DFT results

crystal	symmetry	functional	remark	result
CdZnGa₄O₈	No. 160	DFT-r2SCAN	doubtful	hole mass (harmonic mean over directions) 1.518 m_e
half-Heusler VCoSn	-	DFT-PBEsol	doubtful	hole mass (harmonic mean over directions) 1.532 m_e
CdIn₂HfO₆	No. 146	rMS-RPBEl	-	hole mass (harmonic mean over directions) 1.522 m_e
NaRbBi2Se4	C2	r2SCAN+D3(BJ)-ATM	doubtful	hole mass (harmonic mean over directions) 2.127 m_e
Y₂ScCu₂AgO₆	No. 5	DFT-PBEsol	doubtful	hole mass (harmonic mean over directions) 3.370 m_e
AlGaTe₅	No. 82	DFT-r2SCAN	-	hole mass (harmonic mean over directions) 0.460 m_e; highest zone-centre vibration of the computed cell 325.7 cm⁻¹; energy of mixing from Ga2Te5 and Al2Te5 in the I4/m structure 1.297 meV/atom
CdZn2Te3	Cmc21	r2SCAN+rVV10	-	hole mass (harmonic mean over directions) 0.281 m_e
LiNa₂AgI₄	No. 121	DFT-r2SCAN	-	hole mass (harmonic mean over directions) 2.303 m_e; highest zone-centre vibration of the computed cell 261.1 cm⁻¹; energy of mixing from LiAg3I4 and LiNa3I4 in the I-42m structure 6.581 meV/atom
Zn₄S₂SeTe	No. 115	r2SCAN+D3(BJ)-ATM	doubtful	hole mass (harmonic mean over directions) 0.335 m_e
ScSbO₄	No. 65	LAK	-	hole mass (harmonic mean over directions) 1.729 m_e
ordered Mg₀.₈Zn₀.₂O	No. 12	DFT-PBEsol	-	hole mass (harmonic mean over directions) 1.216 m_e; shear modulus (Hill average) 112.2 GPa; Young's modulus (Hill average) 274.6 GPa; Poisson's ratio (Hill average) 0.224; longitudinal speed of sound in a polycrystal 8.582 km/s
TiSnPtSe₆	No. 149	r2SCAN+rVV10+SOC	doubtful: the gap is so narrow that the bands may be inverted	hole mass (harmonic mean over directions) 0.427 m_e
CsLiHgTe₂	No. 67	rev-vdW-DF2	doubtful	hole mass (harmonic mean over directions) 1.103 m_e
Al₄PAsSb₂	No. 115	DFT-r2SCAN	-	hole mass (harmonic mean over directions) 0.243 m_e
Ge₂PtSe₅S	No. 8	r2SCAN-L	-	hole mass (harmonic mean over directions) 0.546 m_e
CaMg2NP	P4/mmm	DFT-r2SCAN	-	hole mass (harmonic mean over directions) 0.203 m_e